DFT results

GaGeSb in P-3m1, no. 164, Si replacing Ge, substitution level 1/8
functional: DFT (r2SCAN)
density of states within about 0.4 eV of the Fermi level: 0.069 states/eV per atom